- gaseous NBr2⁺, singlet, cation of: nitrogen dibromide: ωB97X-D3(BJ) N-Br distance (center to ligand) 1.747 Å, Br-N-Br angle 118 degrees